Calculated properties

crystal, symmetry, system, functional, remark, result
cubic Cu, Fm-3m, "titanium diffusing by the vacancy mechanism, substituting for Cu, as a complex with a vacant Cu site", PBEsol on r²SCAN geometries, not checked against measurements, "3D migration barrier 0.74 eV; E_saddle,max (solute hops) − E_min (solute–vacancy pair) 0.56 eV; vacancy–solute binding energy, positive for attraction 0.06 eV"
gas-phase ion-pair formation e⁻ + 1-C4F8 → CF3CF2CFCF⁺ (rearranged) + F⁻ + e⁻, -, parent molecule: octafluoro-1-butene, PBE0-D3(BJ)//ωB97X-D3(BJ), not checked against measurements, "E_th (thermochemical, 0 K) 9.51 eV"
bare TiN(100), -, "O atom (bonded to H and C, and to Ti of the surface) of intact adsorbed tBuCOOH, coverage 0.86 per nm²", r²SCAN+rVV10, "at best metastable, as a reacted form is lower", bond distance R(O–H) 0.97 angstrom; bond distance R(O–C) 1.56 angstrom; r(O_ads–Ti_surf) 2.13 angstrom; height h above the top non-H atom of the adsorbate-free slab 2.0 angstrom
"dehydrated amorphous SiO2 with strained, exposed Si sites and 1.4 free OH/nm²", -, "Cl atom (in Cl4MoO; bonded to Mo; accepting an H bond from O; one of 4 alike) of reacted MoOCl4 (inserted into a surface Si-O bond), surface concentration Γ = 0.69 nm⁻²", r²SCAN+rVV10, "one small patch, and a learned potential made the glass; the surface is metastable, as it has a lower form; other products may be lower", bond distance R(Cl–Mo) 2.36 angstrom; H···acceptor distance of the hydrogen bond accepted from O 2.35 angstrom; height h above the top non-H atom of the adsorbate-free slab 1.9 angstrom
substrate-free film of 10 cation layers cut parallel to (11-20) from a wurtzite-type GaN crystal (P63mc), -, after adsorption of 3 H2O per 29 Å² on each of the two surfaces, r²SCAN+rVV10, not checked against measurements; some molecules are loosely bound and turn easily; sensitive to the arrangement of H, average bond distance in metal layer 1 counting from the face with the higher vacuum energy 1.893 angstrom; average bond distance in metal layer 2 counting from the face with the higher vacuum energy 1.936 angstrom; average bond distance in metal layer 3 counting from the face with the higher vacuum energy 1.951 angstrom; average bond distance in metal layer 4 counting from the face with the higher vacuum energy 1.948 angstrom; average bond distance in metal layer 5 counting from the face with the higher vacuum energy 1.948 angstrom; average bond distance in metal layer 6 counting from the face with the higher vacuum energy 1.948 angstrom
gaseous SiCl3I, -, 10 Pa in 100 Pa N2, unimolecular rate theory on CCSD(T)//PBE0-D3(BJ), the same calculation in ωB97M-V missed its lab check on main-group rates, "log10 of the upper-bound overall first-order rate of one-step unimolecular decomposition in s⁻¹ at 100 °C -25.6; log10 of the upper-bound overall first-order rate of one-step unimolecular decomposition in s⁻¹ at 200 °C -17.1; log10 of the upper-bound overall first-order rate of one-step unimolecular decomposition in s⁻¹ at 300 °C -11.8; log10 of the upper-bound overall first-order rate of one-step unimolecular decomposition in s⁻¹ at 400 °C -8.1; T(k_tot,upper = 0.01 s⁻¹) for one-step unimolecular decomposition 700 °C"
gaseous AlClI, -, name: chloroiodoaluminium, r²SCAN-D4//ωB97X-D3(BJ), -, AIE 7.59 eV
V2CAs MAX phase, -, crystal structure from r2SCAN, HSE06 + Boltzmann transport with a constant mean free path, not checked against measurements, "transverse orbital magnetoresistance Δρ/ρ at Bλ = 100 T nm (averaged over three axes) 0.65 %; transverse orbital magnetoresistance Δρ/ρ at Bλ = 1000 T nm (averaged over three axes) 24 %; orbital contribution to the longitudinal magnetoresistance at Bλ = 100 T nm, averaged over x, y and z 0.29 %; orbital contribution to the longitudinal magnetoresistance at Bλ = 1000 T nm, averaged over x, y and z 10 %"
H-covered Ge(110), -, "reaction SnH4(g) + H* → SnH3* + H2(g) (exchange with a surface group; the two bonds swap partners) at a surface Ge atom, slab model with a 1.36 nm² lateral cell", transition-state theory on ωB97M-V//r²SCAN+rVV10 with a CCSD(T) cluster correction, not checked against measurements, "log10 of the number of barrier crossings per second per free site from the gas at 1 Torr, 300 °C -14.2; log10 of the number of barrier crossings per second per free site from the gas at 1 Torr, 400 °C -11.6; log10 of the number of barrier crossings per second per free site from the gas at 1 Torr, 500 °C -9.6; log10 of the rate coefficient in s⁻¹ for crossing the barrier out of the adsorbed state at 300 °C -6.5; log10 of the rate coefficient in s⁻¹ for crossing the barrier out of the adsorbed state at 400 °C -3.7; log10 of the rate coefficient in s⁻¹ for crossing the barrier out of the adsorbed state at 500 °C -1.6"
Ga(C5H11N)Cl3 crystal (C5H11N: SMILES C1CCNCC1), -, P-1 molecular crystal with 2 formula units in the primitive unit cell, rev-vdW-DF2, -, average Ga–Cl bond length 2.184 angstrom; average Ga–N bond length 2.000 angstrom; closest intermolecular Cl···H contact 2.33 angstrom; closest intermolecular Cl···N contact 3.35 angstrom; closest intermolecular Cl···C contact 3.64 angstrom; closest intermolecular Ga···Cl contact 4.30 angstrom
"indium zinc oxide (amorphous, 1 In per 1 Zn)", -, "Zn atom (neighbours O at 1.90, 1.95 and 2.00 Å; H at 1.69 Å; nearest metal In at 3.06 Å; 1.69 Å from the defect) at interstitial H (charge -1; as H on metal; nearest metals Zn at 1.7 Å, In at 1.8 Å, Zn at 2.5 Å, In at 2.8 Å and Zn at 3.3 Å)", DFT-r2SCAN, "not checked against measurements; a learned potential made the glass; usually not the lowest form at this charge; without the cell's charged background, about 0.2 eV higher per unit of positive charge; with the core hole its sign may differ", initial-state zinc 1s core-electron binding energy minus its mean value in the film without defects 0.21 eV; change in the atom's initial-state Zn 1s binding energy on introducing the defect 0.13 eV
the reaction Mo(NH3)Br2* → MoBr2* + NH3* on Mo/N-terminated β-Mo2N(001), -, -, optB88-vdW//rev-vdW-DF2, this method puts whole depositions too far uphill; the program warned about an electronic state, energy of reaction with all species adsorbed separately -0.02 eV